Computed values

* N segregated to the coincidence interface between Rh(111) and TiN(001), one solute atom per 1.00 nm², matched at 16:11 surface cells, rotated by 4.3°, TiN strained by 2.4% and -0.8%: RPBE (remark: not checked against measurements; an idealized interface, with no sites tried inside the TiN) impurity segregation energy at the preferred site with respect to an interstitial position in bulk Rh (negative = exothermic) -1.15 eV